First-principles data

| formula | space group | system | functional | result |
|---|---|---|---|---|
| Heusler LiNi2Ge | Fm-3m | element: Ni | r²SCAN | average screening contribution to the Ni 2p3/2 shift -0.22 eV |
| CaCdGe2O6 | R3 | - | r²SCAN | m_e* 0.31 m₀ |